Simulation summary

With ωB97M-V//ωB97X-D3(BJ), we obtain for the product complex of the gas-phase protolysis Rh(hfac)(CO)2 + H2O2 → Rh(OOH)(CO)2 + Hhfac (singlet; Hhfac: hexafluoroacetylacetone (enol), hfac: hexafluoroacetylacetonate) (remark: not checked against measurements) a 298 K enthalpy referenced to the isolated reactants of 60.3 kJ/mol. With PBE0-D3(BJ)//ωB97X-D3(BJ), we obtain for the entrance-channel complex of the gas-phase MoO₂(OH)Br + H₂O → MoO₂(OH)₂ + HBr protolysis (singlet) (remark: not checked against measurements) a 298 K enthalpy referenced to the isolated reactants of -35.7 kJ/mol. Calculations on the W(CH₃)F₅···Ga(CH₃)₂F product complex formed by gas-phase ligand exchange between WF₆ and Ga(CH₃)₃ (singlet) with PW6B95-D3(BJ)//ωB97X-D3(BJ) (remark: not checked against measurements) yield a 298 K enthalpy referenced to the isolated reactants of -75.2 kJ/mol. With r²SCAN-D4//ωB97X-D3(BJ), we obtain for the reactant complex of the gas-phase protolysis WO2Cl2 + HN(CH3)2 → WO2(N(CH3)2)Cl + HCl (singlet) (remark: not checked against measurements) a 298 K enthalpy referenced to the isolated reactants of -102.5 kJ/mol. With PW6B95-D3(BJ)//ωB97X-D3(BJ), we obtain for the pre-reaction complex of the gas-phase ligand exchange GeCl₃CH₃ + Al(CH₃)₃ → GeCl₂(CH₃)₂ + Al(CH₃)₂Cl (singlet) (remark: not checked against measurements) a 298 K enthalpy referenced to the isolated reactants of -29.5 kJ/mol. With PBE0-D3(BJ)//ωB97X-D3(BJ), we obtain for the reactant complex of the gas-phase ligand exchange Co(acac)2 + AlH(CH3)2 → CoH(acac) + Al(acac)(CH3)2 (quartet; acac: acetylacetonate) (remark: not checked against measurements) a 298 K enthalpy referenced to the isolated reactants of -93.8 kJ/mol. Calculations on an intermediate species in the vapor-phase ligand exchange of W(CH₃)F₅ with Al(CH₃)₃ producing W(CH₃)₂F₄ and Al(CH₃)₂F (singlet, with both the old and the new bonds) with PW6B95-D3(BJ)//ωB97X-D3(BJ) (remark: not checked against measurements) yield a 298 K enthalpy referenced to the isolated reactants of -93.8 kJ/mol. With r²SCAN-D4//ωB97X-D3(BJ), we obtain for the pre-reaction complex of the gas-phase ligand exchange TiH₃I + BH₃ → TiH₄ + BH₂I (singlet) (remark: not checked against measurements) a 298 K enthalpy referenced to the isolated reactants of -262.3 kJ/mol. With r²SCAN-D4//ωB97X-D3(BJ), we obtain for the reactant complex of the gas-phase protolysis YCl3 + H2O2 → Y(OOH)Cl2 + HCl (singlet) (remark: not checked against measurements) a 298 K enthalpy referenced to the isolated reactants of -113.8 kJ/mol. Calculations on an intermediate of the gas-phase ligand exchange Ti(N(CH3)2)2Cl2 + BH3 → TiH(N(CH3)2)Cl2 + BH2N(CH3)2 (singlet, with both the old and the new bonds) with r²SCAN-D4//ωB97X-D3(BJ) (remark: not checked against measurements) yield a 298 K enthalpy referenced to the isolated reactants of -169.7 kJ/mol. With PW6B95-D3(BJ)//ωB97X-D3(BJ), we obtain for the product complex for the gas-phase abstraction reaction RhH(PF₃)₄ + NH₂ → Rh(PF₃)₄ + NH₃ (doublet) (remark: not checked against measurements) a 298 K enthalpy referenced to the isolated reactants of -178.1 kJ/mol. Calculations on the product complex of the gas-phase silylation NbCp(CO)4 + SiH4 → Nb(SiH3)(CO)4 + CpH (singlet) with r²SCAN-D4//ωB97X-D3(BJ) (remark: not checked against measurements) yield a 298 K enthalpy referenced to the isolated reactants of 109.1 kJ/mol.